DFT results

We ran AM05 on Li incorporated on the Mg sublattice (site 2 of 3) in Cd3Mg3SSe5 (No. 8) (1 in 9) (remark: doubtful: it includes the strain energy of another functional's geometry) and found that its substitution energy E_sub is 1.51 eV.

We ran SevenNet-l3i5 (machine-learned potential) on Se incorporated on the Te sublattice in stannite Cu2HgSiTe4 (No. 121) (1 in 16) and found that its substitution energy E_sub is -0.22 eV.